Compound	System	Method	Remark	Result
amorphous InGaZnO4 with a low mass density of 4.75 g cm⁻³	O atom (neighbours Zn at 2.01 Å (which has 3 O), Ga at 2.03 Å (3 O), In at 2.16 Å (5 O), In at 2.40 Å (6 O); 2.63 Å from the defect) at an O vacancy holding one H (charge -1; as H on metal; the missing O was bonded to 2 Ga and 1 Zn; nearest metals Zn at 1.7 Å, Ga at 1.7 Å, Ga at 2.9 Å, Ga at 3.5 Å and In at 3.8 Å)	r²SCAN	such values missed their lab check; a learned potential made the glass; metals trap two of the electrons, and in HSE06 such forms are almost never as stable as charge +1	electric quadrupole coupling constant C_Q of the O-17 nucleus 2.42 MHz; electric-field-gradient (EFG) asymmetry η 0.08
amorphous ternary oxide containing indium and zinc in a mole ratio of 1 to 3	O atom (bonded to 1 In and 3 Zn; to 1 In and 4 Zn without the defect; 2.61 Å from the defect) at an O vacancy (charge +2; the missing O was bonded to 1 In and 4 Zn; nearest metals Zn at 2.0 Å, Zn at 2.0 Å, In at 2.3 Å, Zn at 2.8 Å and Zn at 2.9 Å)	HSE06 on r2SCAN geometries	such values missed their lab check; a learned potential made the glass	electric quadrupole coupling constant C_Q of the O-17 nucleus -2.26 MHz
amorphous ternary oxide containing indium and gallium in a mole ratio of 1 to 2	O atom (bonded to 3 Ga; 3.81 Å from the defect) (the higher in coupling of 2 such) at an O vacancy holding two H (charge 0; as two H on metals; the missing O was bonded to 4 Ga; nearest metals Ga at 1.6 Å, Ga at 2.1 Å, Ga at 2.3 Å, Ga at 2.3 Å and Ga at 3.2 Å)	HSE06 on r2SCAN geometries	such values missed their lab check; a learned potential made the glass	electric quadrupole coupling constant C_Q of the O-17 nucleus 5.90 MHz
amorphous In-Ga oxide (In:Ga = 3:1)	O atom (bonded to 3 In and 1 Ga; 3.26 Å from the defect) at an O vacancy (charge 0; the missing O was bonded to 2 In and 1 Ga; nearest metals Ga at 1.6 Å, In at 2.2 Å, In at 2.6 Å, Ga at 3.0 Å and In at 3.6 Å)	LAK on r2SCAN geometries	such values missed their lab check; a learned potential made the glass	electric quadrupole coupling constant C_Q of the O-17 nucleus 4.20 MHz
amorphous multicomponent oxide with In, Ga and Zn cations in a mole ratio of 3:1:2	O atom (bonded to 2 In and 1 Zn; to 3 In and 1 Zn without the defect; 2.41 Å from the defect) at an O vacancy (charge +2; the missing O was bonded to 3 In and 1 Zn; nearest metals Zn at 1.9 Å, In at 2.3 Å, In at 2.4 Å, In at 2.6 Å and In at 3.4 Å)	HSE06 on r2SCAN geometries	such values missed their lab check; a learned potential made the glass; includes a lasting rearrangement of the glass	electric quadrupole coupling constant C_Q of the O-17 nucleus 4.02 MHz
amorphous In-Ga-Zn oxide (In:Ga:Zn = 5:1:3)	O atom (neighbours In at 2.03 Å (which has 5 O), In at 2.17 Å (5 O), In at 2.36 Å (7 O), In at 2.38 Å (5 O); 1.8 Å from the defect) at an O vacancy holding one H (charge -1; as H on metal; the missing O was bonded to 3 In and 1 Zn; nearest metals In at 1.7 Å, Zn at 2.1 Å, In at 2.5 Å, In at 2.6 Å and In at 3.4 Å)	LAK on r2SCAN geometries	such values missed their lab check; a learned potential made the glass; it may ionize in a larger cell; metals trap two of the electrons, and in HSE06 such forms are almost never as stable as charge +1	electric quadrupole coupling constant C_Q of the O-17 nucleus 2.05 MHz; electric-field-gradient (EFG) asymmetry η 0.67
amorphous multicomponent oxide with In, Ga and Zn cations in a mole ratio of 2:1:1	O atom (bonded to 1 In, 1 Ga and 1 Zn; 2.65 Å from the defect) at interstitial H (charge -1; as H on metal; nearest metals Zn at 1.6 Å, Ga at 1.8 Å, In at 3.0 Å, In at 3.2 Å and Zn at 3.3 Å)	HSE06 on r2SCAN geometries	such values missed their lab check; a learned potential made the glass; usually not the lowest form at this charge	electric quadrupole coupling constant C_Q of the O-17 nucleus 5.37 MHz
amorphous multicomponent oxide with In, Ga and Zn cations in a mole ratio of 4:2:3	O atom (bonded to 2 Ga and 2 Zn at 1.91 to 2.04 Å), quenched sample no. 5, free of defects	HSE06 on r2SCAN geometries	such values missed their lab check; a learned potential made the glass	electric quadrupole coupling constant C_Q of the O-17 nucleus -2.39 MHz
amorphous Ga-Zn oxide (Ga:Zn = 1:5)	O atom (bonded to 1 Ga and 2 Zn at 1.87 to 1.96 Å), defect-free, quenched sample 1	LAK on r2SCAN geometries	such values missed their lab check; a learned potential made the glass	electric quadrupole coupling constant C_Q of the O-17 nucleus 3.21 MHz
amorphous multicomponent oxide with In, Ga and Zn cations in a mole ratio of 4:1:1	O atom (bonded to 2 In, 1 Ga and 1 Zn at 1.95 to 2.22 Å), quenched sample no. 4, free of defects	LAK on r2SCAN geometries	such values missed their lab check; a learned potential made the glass; the sign means little, as η is near 1	electric quadrupole coupling constant C_Q of the O-17 nucleus 1.37 MHz